First-principles data

| crystal | space group | case | theory | remark | result |
|---|---|---|---|---|---|
| InGa$_2$AlAs$_4$ | Amm2 | uniaxially strained by -3% along [100], zero transverse strain | r2SCAN-L | - | strain energy E$_s$ 9.190 meV atom⁻¹; uniaxial normal stress (compression negative) -4.016 GPa |
| Al$_2$Tl$_2$SSe$_3$ | P3m1 | ε$_{biax}$ = -3% in the (0001) plane | WC | - | strain energy E$_s$ 16.05 meV atom⁻¹; mean in-plane stress σ$_∥$ (positive = tensile) -3.938 GPa |
| gamma-indium monoselenide | R3m | uniaxial strain ε = -2.4% along [11$\bar{2}$0] | DFT (LDA) | - | strain energy E$_s$ 3.043 meV atom⁻¹; uniaxial normal stress (compression negative) -1.466 GPa |
| CaPb$_2$SnTe$_4$ | P2/m | uniaxial strain ε = +2.4% along [001] | DFT-PBEsol | - | strain energy E$_s$ 2.596 meV atom⁻¹; uniaxial normal stress (compression negative) 1.084 GPa |
| CdIn$_2$GeSbAs$_3$ | Cm | uniaxial strain ε = +1.5% along [010] | B3LYP+SOC | - | strain energy E$_s$ 1.327 meV atom⁻¹; uniaxial normal stress (compression negative) 0.950 GPa |
| tantalum nitride | I4$_1$md | ε$_{biax}$ = +1.6% in the (001) plane | DFT-r2SCAN | - | strain energy E$_s$ 14.18 meV atom⁻¹; mean in-plane stress σ$_∥$ (positive = tensile) 12.98 GPa |
| Ba$_2$ZnF$_6$ | P$\bar{3}$m1 | uniaxial strain ε = +1.5% along [0001] | DFT (LDA) | - | strain energy E$_s$ 1.022 meV atom⁻¹; uniaxial normal stress (compression negative) 1.616 GPa |
| GeSi3 | I-42d | +3% uniaxial strain along [100] | Tersoff (force field) | - | strain energy E$_s$ 5.749 meV atom⁻¹; uniaxial normal stress (compression negative) 3.007 GPa |
| Ra$_2$LaSbO$_6$ | R$\bar{3}$ | uniaxial strain ε = -1.5% along [11$\bar{2}$0] | DFT-r2SCAN | doubtful: the reference from which the result counts may be unsound | strain energy E$_s$ 1.298 meV atom⁻¹ |
| In$_3$Al$_2$As$_5$ | R3m | uniaxial strain ε = +4.5% along [0001] | DFT-r2SCAN | - | strain energy E$_s$ 17.88 meV atom⁻¹; uniaxial normal stress (compression negative) 4.853 GPa |
| Si4C3Ge | Pmm2 | +2% biaxial strain in the (001) plane, other dimensions held | r2SCAN+SOC | doubtful | strain energy E$_s$ 11.46 meV atom⁻¹ |
| hcp Au | P63/mmc | +1% uniaxial strain along [11-20] | DFT-HSE06 | doubtful: the k-mesh, or the interpolation on it, may be too coarse | strain energy E$_s$ -0.866 meV atom⁻¹; uniaxial normal stress (compression negative) -0.044 GPa |